crystal  space group  method  remark  alloy formation enthalpy from the I-4m2 parent compounds Hf2SnSiO8 and Hf2TiSiO8 [meV/atom]
Hf4TiSnSi2O16  P-4m2  r2SCAN meta-GGA  doubtful: it includes the strain energy of another functional's geometry  2.433